Within optB88-vdW//rev-vdW-DF2, the reaction Mo((CH3)3CN)2Cl2* → Mo((CH3)3CN)2Cl* + Cl* on Mo(110) precovered with 14.3 Al per nm² (1.75 nm² cell) (remark: the same calculation in rev-vdW-DF2 missed its lab check on clean surfaces' barriers) is found to have an apparent activation energy relative to the gas-phase reactant of -2.62 eV.

the reaction Ir(MeCp)(cod)* → Ir(cyclo[CCH2CH2CHCHCH2CH2CH])(MeCp)* + H* on Ir(111) precovered with 7.4 O per nm² (1.61 nm² cell, cod: 1,5-cyclooctadiene) was studied in RPBE//rev-vdW-DF2 (remark: any barrier to entering the layer is left out), where its apparent activation energy relative to the gas-phase reactant equals 2.13 eV.